Computed values

| compound | system | functional | remark | ground-state IAO charge of O [e] |
|---|---|---|---|---|
| HfO2/SiO2 on Si(001) | O atom (bonded to 3 Hf at 2.08 to 2.16 Å; 4.3 Å into the amorphous HfO2 from the SiO2/HfO2 interface nearest the channel's upper face) in a stack | HSE06 | one small model of the interface | -0.79 |